{"compound": "A-type lanthanum sesquioxide", "system": "La vacancy next to a Ge substitutional on La", "method": "HSE06", "remark": "Ge_La–v_La can rearrange into a lower defect", "net spin moment at charge -2 [μ_B]": 0}
{"compound": "orthorhombic Cd2ZnTe2Se", "space_group": "No. 36", "system": "Sm substitutional on Cd", "method": "HSE06", "remark": "4f levels left out", "ε(0/+1) − E_v [eV]": 1.73, "E_c − ε(0/+1) [eV]": 0.01}
{"compound": "hexagonal RbVBr3(10-10) surface", "space_group": "No. 185", "system": "terminated by half a layer of Br, with RbVBr beneath, from the bulk band edges", "method": "HSE06", "valence band maximum below the vacuum level [eV]": 6.2}
{"compound": "orthorhombic calcium tetraborate (CaB4O7)", "space_group": "No. 31", "system": "Ca vacancy, under the most favorable growth conditions for the defect", "method": "r²SCAN with HSE06 band edges", "defect formation energy at mid-gap [eV]": -1.33}
{"compound": "orthorhombic PtP2O6", "space_group": "No. 53", "system": "S substitutional on O, Wyckoff position 8i (0.11, 0.26, 0.83), at the chemical potential limit that most favours the defect", "method": "r²SCAN with HSE06 band edges", "defect formation energy at mid-gap [eV]": 1.97}
{"compound": "orthorhombic Sr2Fe3O3Se2(0 1 0) surface", "space_group": "No. 55", "system": "Se-terminated, with Sr beneath, from the bulk band edges", "method": "r²SCAN", "electron affinity χ [eV]": 2.4}
{"compound": "monoclinic BaSr3In", "space_group": "No. 14", "system": "neutral In vacancy, in the indium-rich limit", "method": "r²SCAN", "energy of formation [eV]": 1.6}
{"compound": "rutile SnO2", "space_group": "P42/mnm", "system": "Ga on Sn's site next to Nb on Sn's site", "method": "HSE06", "net spin moment at charge +1 [μ_B]": 1, "net spin moment at charge 0 [μ_B]": 0}
{"compound": "tetragonal Pt3Ga(0 0 1) surface", "space_group": "No. 140", "system": "terminated by half a layer of Pt, with PtGa beneath", "method": "r²SCAN", "surface energy γ [J/m2]": 2.1}
{"compound": "orthorhombic LaTa3O9", "space_group": "No. 62", "system": "N substitutional on O, 8d site (0.03, 0.03, 0.16)", "method": "HSE06", "ε(+2/+3) − E_v [eV]": 0.92, "E_c − ε(+2/+3) [eV]": 3.37}
{"compound": "monoclinic barium tetrafluoroborate (Ba(BF4)2)", "space_group": "No. 12", "system": "(0 0 1) slab, terminated by 2 F, with B beneath, from the bulk band edges", "method": "HSE06", "valence band maximum below the vacuum level [eV]": 11.5}
{"compound": "monoclinic Sr6SeS5", "space_group": "No. 12", "system": "N substitutional on Se, under the most favorable growth conditions for the defect", "method": "r²SCAN+rVV10 with HSE06 band edges", "defect formation energy at the valence band maximum (q = +1) [eV]": 0.79, "defect formation energy at the valence band maximum (q = 0) [eV]": 1.43, "defect formation energy at the valence band maximum (q = -1) [eV]": 3.13}